At the HSE06 level, the F_O-F_O complex in hafnium dioxide [Pca21, orthorhombic] (charge +1, spin 1/2, on the O site with 3 Hf at a mean 2.10 Å and the O site with 3 Hf at a mean 2.10 Å, about C1 symmetry, nucleus: Hf with 5 O at 2.05 to 2.31 Å and 2 F at 2.17 to 2.31 Å, with the most spin) (remark: hardly checked against measurements for such a metal; this charge is never the stable one; the electron may be partly the host's own; the orbital term is left out, and may be large; the isotropic part lacks core polarization) shows an isotropic hyperfine coupling constant of ¹⁷⁷Hf of -16.5 MHz and a ¹⁷⁷Hf anisotropic hyperfine parameter b (A∥ = a + 2b) of 7.57 MHz.